First-principles data

Q: What does r2SCAN+rVV10//rev-vdW-DF2 give for the splitting of Al(CH3)3* into Al(CH3)2* and CH3* on the aluminum-terminated (001) face of theta-CuAl2 after preadsorption of 21.9 copper atoms per square nanometer (1.46 nm² cell) (remark: the same calculation in rev-vdW-DF2 missed its lab check on clean surfaces' barriers; the surface itself rearranges; the layer rearranges into a lower form than its reference; an adsorbed state may be short-lived; the layer has a lower arrangement that the search missed; the barrier may be too high, as the path starts above the reactants' lowest state; counts from the reactant's rearranged layer; the top may be too high, as its layer is in a higher form than the reactant's; the layer is metastable)?
A: The Ea from the adsorbed reactant is 0.40 eV.

Q: What does LDA give for wurtzite Al0.75Sc0.25N with Si on 6.25% of the cation sites and compensating vacancies on 2.08% of the cation sites (stress-free, one quasi-random Al32Sc12Si3N48 cell) (remark: the same calculation in r2SCAN+rVV10 missed its lab check)?
A: The electromechanical coupling coefficient k_t² is 19.4 %.